Computed values

We ran PBE+D3(BJ) on a 2D sheet of trigonal vanadium diselenide (space group P-3m1, No. 164) (4 layers) (remark: not the ground state) and found that its net magnetization is 0.15 Bohr magnetons per atom.